First-principles data

orthorhombic MnNF (Pmn2₁) | LAK | magnetization M: 0.00 μ_B/atom
tetragonal LiHg₂AlSe₄ (I4̄) | WC | B0: 46 GPa
tetragonal Mo₃Au₂ (I4/mmm) | PBEsol | volume: 16.0 Å³ per atom
monoclinic AsS₂ (C2/m), with the lattice vectors of SbS₂ | HSE06+D3 | average distance from each atom to its closest neighbor: 2.146 angstrom | average distance from the As site to its 5 nearest neighbors: 2.566 angstrom
orthorhombic Rb₃Na₆SbAs₂O₁₂ (I222) | HSE06 | calculated E_gap: 4.80 eV
triclinic Cu₂ZnSnS₂Se₂ (P1), ordering with P1 symmetry, 67% of pairs unlike | PBEsol | volume: 21.0 Å³ per atom
Ti2Cr2C3 (R3m) | MACE-MPA-0 (machine-learned potential) | softest optical mode frequency at q = 0 (negative if unstable): 106.9 1/cm
rhombohedral KRhBr₆ (R3̄) | PBEsol | softest optical mode frequency at q = 0 (negative if unstable): 55.38 1/cm
hexagonal HfClI₃ (P6₃mc) | rev-vdW-DF2 (remark: doubtful: two programs disagree under rev-vdW-DF2) | volume: 45.0 Å³ per atom
monoclinic La₃Au₂Si₄ (C2/m) | r2SCAN | calculated E_gap: 0.00 eV
tetragonal MoRh₆Ga (P4/mmm), under uniaxial strain of +2.4% in the [100] direction | r2SCAN | volume: 14.0 Å³ per atom
Cu3AuSn6 (R-3m), -1% uniaxial strain along [0001] | r2SCAN | volume: 21.4 Å³ per atom
trigonal CoRhAl (P3m1) | PET-OMat-S (machine-learned potential) | B0: 162 GPa
YCoZn4 (F-43m), at 10 GPa | HSE06 (remark: doubtful: the gap is so narrow that the bands may be crossed or inverted) | calculated E_gap: 0.09 eV
CS14 (R-3m) | r2SCAN+D3(BJ) | strong optical absorption onset E_onset at 10 μm⁻¹: 2.906 eV | reflectivity R(λ = 589 nm): 18.83 % | real part of the complex refractive index at 589 nm: 2.533 | extinction coefficient at 589 nm: 0.000 | real part of the complex refractive index at 193 nm: 1.638 | extinction coefficient at 193 nm: 0.498
tetragonal ordered Si₀.₅Ge₀.₅ (P4̄m2), +0.5% biaxial strain parallel to (100) | r2SCAN | median optical transition energy: 3.946 eV | strain energy Es: 0.560 meV per atom | avg. in-plane stress (+ = tension): 0.965 GPa